the gas-phase ligand exchange TiHCpCl2 + BH3 → TiH2CpCl + BH2Cl by collision-limit rate theory on r2SCAN-D4//ωB97X-D3(BJ) (remark: not checked against measurements; no saddle was found, and the real rate may be far lower; the pair may be trapped as a complex) => upper bound on log10(k$_∞$/cm³ molecule⁻¹ s⁻¹) at 100 °C -22.2, upper bound on log10(k$_∞$/cm³ molecule⁻¹ s⁻¹) at 200 °C -19.2, upper bound on log10(k$_∞$/cm³ molecule⁻¹ s⁻¹) at 300 °C -17.2, upper bound on log10(k$_∞$/cm³ molecule⁻¹ s⁻¹) at 400 °C -15.9
NbH$_3$F$_2$ + AlH$_3$ → NbH$_4$F + AlH$_2$F (gas-phase ligand exchange) by collision-limit rate theory on PBE0-D3(BJ)//ωB97X-D3(BJ) (remark: not checked against measurements; no saddle was found, and the real rate may be far lower; the pair may be trapped as a complex) => upper bound on log10(k$_∞$/cm³ molecule⁻¹ s⁻¹) at 100 °C -14.5, upper bound on log10(k$_∞$/cm³ molecule⁻¹ s⁻¹) at 200 °C -13.1, upper bound on log10(k$_∞$/cm³ molecule⁻¹ s⁻¹) at 300 °C -12.2, upper bound on log10(k$_∞$/cm³ molecule⁻¹ s⁻¹) at 400 °C -11.6
gas-phase ligand exchange Al(CH3)2Cl + Al(N(CH3)2)3 → Al(N(CH3)2)(CH3)Cl + Al(N(CH3)2)2(CH3) by collision theory for hard spheres 5 Å across (remark: not checked against measurements; no saddle was found, and the real rate may be far lower; the pair may be trapped as a complex) => upper bound on log10(k$_∞$/cm³ molecule⁻¹ s⁻¹) at 100 °C -9.5, upper bound on log10(k$_∞$/cm³ molecule⁻¹ s⁻¹) at 200 °C -9.5, upper bound on log10(k$_∞$/cm³ molecule⁻¹ s⁻¹) at 300 °C -9.5, upper bound on log10(k$_∞$/cm³ molecule⁻¹ s⁻¹) at 400 °C -9.4
gas-phase reaction MoO(NH$_2$)Cl$_3$ + NH$_3$ → MoO(NH$_2$)$_2$Cl$_2$ + HCl by collision-limit rate theory on PW6B95-D3(BJ)//ωB97X-D3(BJ) (remark: the same calculation in ωB97M-V missed its lab check on rates; no saddle was found, and the real rate may be far lower; a second search found a slower path, over a saddle) => upper bound on log10(k$_∞$/cm³ molecule⁻¹ s⁻¹) at 100 °C -13.3, upper bound on log10(k$_∞$/cm³ molecule⁻¹ s⁻¹) at 200 °C -12.6, upper bound on log10(k$_∞$/cm³ molecule⁻¹ s⁻¹) at 300 °C -12.1, upper bound on log10(k$_∞$/cm³ molecule⁻¹ s⁻¹) at 400 °C -11.7
gas-phase insertion reaction of SiHCl with ScBr$_3$ giving Sc(SiHBrCl)Br$_2$ by collision theory for hard spheres 5 Å across (remark: not checked against measurements; no saddle was found, and the real rate may be far lower; may be far slower at low pressure) => upper bound on log10(k$_∞$/cm³ molecule⁻¹ s⁻¹) at 100 °C -9.5, upper bound on log10(k$_∞$/cm³ molecule⁻¹ s⁻¹) at 200 °C -9.5, upper bound on log10(k$_∞$/cm³ molecule⁻¹ s⁻¹) at 300 °C -9.4, upper bound on log10(k$_∞$/cm³ molecule⁻¹ s⁻¹) at 400 °C -9.4
the gas-phase insertion InCl3 + SiHCl → In(SiHCl2)Cl2 by collision theory for hard spheres 5 Å across (remark: not checked against measurements; no saddle was found, and the real rate may be far lower; may be far slower at low pressure) => upper bound on log10(k$_∞$/cm³ molecule⁻¹ s⁻¹) at 100 °C -9.5, upper bound on log10(k$_∞$/cm³ molecule⁻¹ s⁻¹) at 200 °C -9.5, upper bound on log10(k$_∞$/cm³ molecule⁻¹ s⁻¹) at 300 °C -9.4, upper bound on log10(k$_∞$/cm³ molecule⁻¹ s⁻¹) at 400 °C -9.4
TiH$_3$Br + AlH$_3$ → TiH$_4$ + AlH$_2$Br (gas-phase ligand exchange) by collision-limit rate theory on CCSD(T)//ωB97X-D3(BJ) (remark: not checked against measurements; no saddle was found, and the real rate may be far lower; the pair may be trapped as a complex) => upper bound on log10(k$_∞$/cm³ molecule⁻¹ s⁻¹) at 100 °C -17.8, upper bound on log10(k$_∞$/cm³ molecule⁻¹ s⁻¹) at 200 °C -16.0, upper bound on log10(k$_∞$/cm³ molecule⁻¹ s⁻¹) at 300 °C -14.8, upper bound on log10(k$_∞$/cm³ molecule⁻¹ s⁻¹) at 400 °C -14.0
gas-phase ligand exchange Sc(Me-amd)Cp2 + AlCl3 → Sc(Me-amd)CpCl + AlCpCl2, Me-amd: N,N'-dimethylacetamidinate by collision-limit rate theory on PBE0-D3(BJ)//ωB97X-D3(BJ) (remark: not checked against measurements; no saddle was found, and the real rate may be far lower; the pair may be trapped as a complex) => upper bound on log10(k$_∞$/cm³ molecule⁻¹ s⁻¹) at 100 °C -10.1, upper bound on log10(k$_∞$/cm³ molecule⁻¹ s⁻¹) at 200 °C -9.8, upper bound on log10(k$_∞$/cm³ molecule⁻¹ s⁻¹) at 300 °C -9.7, upper bound on log10(k$_∞$/cm³ molecule⁻¹ s⁻¹) at 400 °C -9.6
the gas-phase protolysis AlF3 + (CH3)3CNH2 → Al((CH3)3CNH)F2 + HF by collision-limit rate theory on ωB97M-V//ωB97X-D3(BJ) (remark: this method missed its lab check on rates; no saddle was found, and the real rate may be far lower; the pair may be trapped as a complex) => upper bound on log10(k$_∞$/cm³ molecule⁻¹ s⁻¹) at 100 °C -20.9, upper bound on log10(k$_∞$/cm³ molecule⁻¹ s⁻¹) at 200 °C -18.7, upper bound on log10(k$_∞$/cm³ molecule⁻¹ s⁻¹) at 300 °C -17.2, upper bound on log10(k$_∞$/cm³ molecule⁻¹ s⁻¹) at 400 °C -16.2